Calculated properties

formula, symmetry, system, functional, remark, formation energy [eV per atom], experiment
hexagonal YC, #194, -, DFT-HSE06, -, 0.37, -
trigonal Ba₃CaRu₂Se₉, #164, -, DFT-r2SCAN, -, -1.11, -
tetragonal CdSb₂, #98, -, TPSS, -, 0.01, -
trigonal VTiPtSe₆, #156, -, SevenNet-0 (machine-learned potential), doubtful: it includes the strain energy of another functional's geometry, -0.71, -
orthorhombic W₃SeS, #63, -, r²SCAN+D3(BJ), -, 0.05, -
orthorhombic SrPbHf₂O₆, #51, ordered Pmma structure with 33% unlike-atom pairs, DFT-r2SCAN, -, -3.30, -
W2Nb2C3, C2/m, -, GAM, doubtful: it includes the strain energy of another functional's geometry, 0.21, -
cubic Ca₂CdSeO₆, #225, -, BEEF-vdW, -, -1.62, -
tetragonal MgLi₂GeS₄, #121, -, r²SCAN-L, -, -1.17, -
Sc5RhPt4, P4/mmm, -, TM, doubtful: it includes the strain energy of another functional's geometry, -1.08, -
orthorhombic Pt₃Rh₃Al₂, #47, -, MACE-MPA-0 (machine-learned potential), -, -0.60, -
tetragonal Cu₂ScIn₅P₄S₄, #121, -, MACE-MPA-0 (machine-learned potential), -, -0.42, -
rhombohedral Mg₄STe₃, #160, -, MACE-MPA-0 (machine-learned potential), -, -0.98, -
tetragonal CdPbSeTe, #129, -, DFT-r2SCAN, -, -0.50, -
orthorhombic TiZr₃Co₄, #47, -, DFT-PBEsol, -, -0.32, -
tetragonal ScPtCo₂, #123, -, r²SCAN-L, -, -0.46, -
C20H16Cl4Cu4N4, P-1, -, r²SCAN+D3(BJ), -, -0.14, -
WOBr2I2, P-1, P-1 order with 57% unlike pairs, DFT (LDA), doubtful: it includes the strain energy of another functional's geometry, -1.24, -
Ni3Au2AgSn2, Amm2, -, PET-OMat-S (machine-learned potential), -, 0.01, -
cubic perovskite BaMoO₃, #221, -, DFT-HSE06, -, -2.34, "formation enthalpy -1234 kJ/mol, or -2.558 eV/atom"
BaBiO3, Pm-3m, -, DFT-HSE06, -, -1.74, -
hexagonal MoAl₅, #182, -, DFT-r2SCAN, -, -0.27, -
monoclinic Te₃Se₄, #12, -, vdW-DF3-opt2, -, 0.08, -
monoclinic Ta₂TiO₆, #12, ordered C2/m structure with 33% unlike-atom pairs, MACE-MPA-0 (machine-learned potential), -, -2.94, -
Ag2HfSO6, R3, -, TPSS, -, -1.22, -
tetragonal PI₅, #129, -, DFT (LDA), doubtful: it includes the strain energy of another functional's geometry, -0.32, -
orthorhombic ScWB₂, #38, -, DFT-r2SCAN, -, -0.57, -
hexagonal In₄SnC₂Se, #187, -, PET-MAD-S 1.6 (machine-learned potential), -, 0.50, -
rhombohedral Ti₂FeN, #166, -, DFT-r2SCAN, -, -0.96, -
trigonal La₆Co₂Pd, #162, -, DFT-r2SCAN, -, -0.14, -
tetragonal Nb₂MoRu, #123, -, DFT (LDA), doubtful: it includes the strain energy of another functional's geometry, -0.19, -
trigonal Hf₃ZrS₂Se₆, #156, -, rev-vdW-DF2, -, -1.44, -